Computed values

BaZnOTe (P3m1)
functional: r²SCAN+rVV10
Ba 5p orbital occupancy per atom: 5.9
centroid of the occupied Ba 5p PDOS (E_VBM = 0): -11.71 eV
Zn 3d orbital occupancy per atom: 9.9
centroid of the occupied Zn 3d PDOS (E_VBM = 0): -6.33 eV
O 2p orbital occupancy per atom: 5.4
centroid of the occupied O 2p PDOS (E_VBM = 0): -1.91 eV

Ba2AcUO6 (P21/c)
functional: r²SCAN+U
Ba 5p orbital occupancy per atom: 5.9
centroid of the occupied Ba 5p PDOS (E_VBM = 0): -12.08 eV
Ac 6d orbital occupancy per atom: 1.1
centroid of the occupied Ac 6d PDOS (E_VBM = 0): -3.22 eV
Ac 5f orbital occupancy per atom: 0.5
centroid of the occupied Ac 5f PDOS (E_VBM = 0): -2.60 eV

BiGeF5 (P1)
functional: r2SCAN meta-GGA
Ge 4p orbital occupancy per atom: 1.0
centroid of the occupied Ge 4p PDOS (E_VBM = 0): -2.95 eV
F 2p orbital occupancy per atom: 5.6
centroid of the occupied F 2p PDOS (E_VBM = 0): -3.53 eV

La2MnFeO6 (P-1)
functional: r²SCAN+U
La 5d orbital occupancy per atom: 1.1
centroid of the occupied La 5d PDOS (E_VBM = 0): -4.33 eV
La 4f orbital occupancy per atom: 0.2
centroid of the occupied La 4f PDOS (E_VBM = 0): -3.44 eV
Mn 3d orbital occupancy per atom: 4.8
centroid of the occupied Mn 3d PDOS (E_VBM = 0): -5.16 eV